{"formula": "Ba2SrRuO6", "sg": "Fm-3m", "xc": "r²SCAN", "net magnetic moment [μB per atom]": 0.20}
{"formula": "BeCdHgSe3", "sg": "P3m1", "case": "on the lattice of BeCdHgS3", "xc": "r²SCAN", "mean distance to the nearest neighbour [Å]": 2.332, "mean distance from the Se site to its first shell of neighbours [Å]": 2.397}
{"formula": "Zr₃NbTi₂Ge₄ (zirconium niobium titanium germanide)", "sg": "Amm2, No. 38", "xc": "PBEsol", "volume [Å³ per atom]": 17.5}
{"formula": "AgZn₂GaS₄ (silver zinc gallium sulfide)", "sg": "C2, No. 5", "xc": "PBEsol+D3(BJ)", "remark": "doubtful: it includes the strain energy of another functional's geometry", "energy relative to the I-42m order [meV/atom]": 8.464}
{"formula": "Pt2SnGeSe2", "sg": "P21", "case": "-3% biaxial strain in the (001) plane", "xc": "MACE-MPA-0 (machine-learned potential)", "energy relative to the unstrained cell [meV/atom]": 24.68, "mean in-plane stress, positive in tension [GPa]": -6.883}
{"formula": "Ti6Ga2C", "sg": "Fm-3m", "xc": "PBEsol", "volume [Å³ per atom]": 14.8}
{"formula": "RhLi₇ intermetallic", "sg": "Fm-3m, No. 225", "xc": "PET-OMat-S (machine-learned potential)", "volume [Å³ per atom]": 15.6}
{"formula": "ordered V₃Al₀.₅Ga₀.₅", "sg": "P-4m2, No. 115", "case": "(001) plane strained biaxially by -1%", "xc": "PBEsol", "density of states within about 0.4 eV of the Fermi level [states/eV per atom]": 1.447, "spin polarisation near the Fermi level [%]": -3.26, "largest spin moment on one atom [μB]": 0.158, "energy relative to the unstrained cell [meV/atom]": 0.290, "mean in-plane stress, positive in tension [GPa]": 0.234}
{"formula": "MoIr₂Co intermetallic", "sg": "Cmcm, No. 63", "case": "(001) biaxial strain, ε_∥ = +1.5%, ε_⊥ = 0", "xc": "PET-OMAD-S (machine-learned potential)", "energy relative to the unstrained cell [meV/atom]": 13.39, "mean in-plane stress, positive in tension [GPa]": 10.43}
{"formula": "TiTaNiCu₂ intermetallic", "sg": "P4/nmm, No. 129", "case": "(110) plane strained biaxially by -2.4%", "xc": "mTASK", "density of states within about 0.2 eV of the Fermi level [states/eV per atom]": 0.502}
{"formula": "AgHg₂InS₄ (silver mercury indium sulfide)", "sg": "Cm, No. 8", "xc": "r²SCAN", "formation energy [eV per atom]": -0.37}
{"formula": "MnRh₂Cd₄ intermetallic", "sg": "P4/mmm, No. 123", "xc": "r²SCAN+rVV10", "net magnetic moment [μB per atom]": 0.00}
{"formula": "Tl₂RhF₆ (thallium rhodium fluoride)", "sg": "Fm-3m, No. 225", "case": "uniaxially strained by -3% along [110]", "xc": "rev-vdW-DF2", "net magnetic moment [μB per atom]": 0.11}
{"formula": "Hf6Zn7", "sg": "R-3m", "xc": "PBEsol", "lowest optical phonon at the zone centre (negative if imaginary) [cm⁻¹]": 63.74}
{"formula": "Cs4Se2TeS3", "sg": "P1", "case": "P1 order with 25% unlike pairs", "xc": "HSE06", "remark": "doubtful: a label or description may not fit the structure that was computed", "energy relative to the P1 order with 75% unlike pairs [meV/atom]": 0.000}
{"formula": "Ga2YB2N5", "sg": "R3m", "xc": "r²SCAN", "density [g/cm³]": 5.149, "mean distance to the nearest neighbour [Å]": 1.748, "lattice constant a [Å]": 3.060, "lattice constant c [Å]": 38.19, "mean distance from the Y site to its 4 nearest neighbours [Å]": 2.146}